r²SCAN+rVV10 predicts that N2 adsorbed on a free monolayer of MoS2 (coverage 0.72 per nm², intact) has a shortest non-bonded adsorbate N to surface S distance of 3.61 Å and a largest-magnitude change in N-N bond length on adsorption (signed) of 0.001 Å.